When the reaction [C4H7O]* + Hf(OtBu)4 → OtBu* + [C4H7O]Hf(OtBu)3* (Hf(OtBu)4 = tetrakis(tert-butoxo)hafnium) at a full inhibitor layer of butanal (bound by butanal → C4H7O* + ½ H2; 4.0 per nm²) on W(110) (clean surface) (in-plane cell area 1.48 nm², pressure of the gas 10 Pa) is calculated with transition-state theory on optB88-vdW//r²SCAN+rVV10 (remark: not checked against measurements; from a constrained structure, not a true saddle; with estimated vibrations), the log10 of the rate constant of the reaction from the adsorbed state in s⁻¹ (250 °C) is -35.1.
When the reaction Ru(tmm)(CO)3 → Ru(tmm)(CO)2* + CO (Ru(tmm)(CO)3 = tricarbonyl(trimethylenemethane)ruthenium) at a full inhibitor layer of acetylacetone (enol) (bound by Hacac + NH2* → C5H7O2* + NH3; 3.4 per nm²), less one molecule per cell, on NH₂/NH-terminated amorphous Si₃N₄ (4.3 NH₂/nm², 4.3 NH/nm²) (in-plane cell area 1.16 nm², pressure of the gas 10 Pa) is calculated with transition-state theory on ωB97M-V//r²SCAN+rVV10 (remark: not checked against measurements; from a constrained structure, not a true saddle; its edge-sharing tetrahedra may be unusually reactive; one patch of a glass that a learned potential made; the slab has a lower form; with estimated vibrations), the log10 of the rate constant of the reaction from the adsorbed state in s⁻¹ (250 °C) is -2.6.
We ran transition-state theory on optB88-vdW//r²SCAN+rVV10 on the reaction hexyne → C6H10(CH3)* (in which the surface's Si-C bond parts, with what it took from the surface in brackets; hexyne = 3-hexyne) on methylated amorphous SiO₂ with 2.8 Si-CH₃/nm² and 1.4 OH/nm² (model of SiOCH) (in-plane cell area 1.45 nm², pressure of the gas 10 Pa) (remark: r2SCAN+rVV10 missed its lab check on sticking probabilities; one patch of a glass that a learned potential made; the slab may have a lower form; with estimated vibrations) and found that its log10 of the rate constant of the reaction from the adsorbed state in s⁻¹ (250 °C) is -22.9.
We ran transition-state theory on optB88-vdW//r²SCAN+rVV10 on the reaction [I]* + HfCp(NMe2)3 → NMe2* + [I]Hf(C5H5)(NMe2)2 (HfCp(NMe2)3 = (cyclopentadienyl)tris(dimethylamido)hafnium) at a full inhibitor layer of iodoethane (bound by EtI → C2H5* + I*; 1.7 per nm²) on amorphous HfO2 with 6.7 OH per nm² (1.19 nm² cell, gas at 10 Pa) (remark: not checked against measurements; from a constrained structure, not a true saddle; one patch of a glass that a learned potential made; with estimated vibrations) and found that its log10 of the rate constant of the reaction from the adsorbed state in s⁻¹ (250 °C) is -4.0.
We ran transition-state theory on HSE06-D3(BJ)//r²SCAN+rVV10 on the reaction [C5H7O2]* + Hf(NMe2)4 → NMe2* + [C5H7O2]Hf(NMe2)3* (Hf(NMe2)4 = tetrakis(dimethylamido)hafnium) at a full inhibitor layer of acetylacetone (enol) (bound by Hacac + OH* → C5H7O2* + H2O; 3.6 per nm²) on a-Al₂O₃ (7.2 OH/nm²) (in-plane cell area 1.11 nm², pressure of the gas 10 Pa) (remark: not checked against measurements; a higher saddle may lie on the way; from a constrained structure, not a true saddle; one patch of a glass that a learned potential made; the slab has a lower form; with estimated vibrations) and found that its log10 of the rate constant of the reaction from the adsorbed state in s⁻¹ (250 °C) is -3.6.
When the reaction [C5H14NSi]* + SiH(NMe2)3 → NMe2* + [C5H14NSi]SiH(NMe2)2* (SiH(NMe2)3 = tris(dimethylamino)silane) at a full inhibitor layer of (dimethylamino)trimethylsilane (bound by SiMe3(NMe2) → SiC5H14N* + ½ H2; 1.9 per nm²) on Ru(0001) (clean surface) (in-plane cell area 1.57 nm², pressure of the gas 10 Pa) is calculated with transition-state theory on optB88-vdW//r²SCAN+rVV10 (remark: not checked against measurements; from a constrained structure, not a true saddle; with estimated vibrations), the log10 of the rate constant of the reaction from the adsorbed state in s⁻¹ (250 °C) is -29.8.